Computed values

SG4 run on LuRhH6 (R-3m) finished: Debye temperature from elastic constants = 434.6 K